DFT results

Within DFT (r2SCAN), KAm2F8 (C2/m) is found to have an E_form of -3.69 eV atom⁻¹.
AlWFe2 (Fm-3m) was studied in DFT (r2SCAN), where its E_form equals -0.11 eV atom⁻¹.
Within DFT (r2SCAN), SrLi2Rb2F7 (C2/m) is found to have an E_form of -3.06 eV atom⁻¹.
Within r2SCAN+rVV10, Sn2CuAgTe4 (Fmm2) is found to have an E_form of -0.09 eV atom⁻¹.
Within DFT (r2SCAN), Sn3Ti12Zr (Pmmm) is found to have an E_form of -0.21 eV atom⁻¹.
GaZnPdMg2 (P21/m) was studied in DFT (r2SCAN), where its E_form equals -0.38 eV atom⁻¹.
Within DFT (r2SCAN), disodium dimolybdate (Na2Mo2O7) (Cmce) is found to have an E_form of -2.21 eV atom⁻¹. Measurements on it find a formation enthalpy of -2245.1 kJ/mol (298 K).
Within r2SCAN+rVV10, Ti2AsSe2 (R-3m) is found to have an E_form of -1.19 eV atom⁻¹.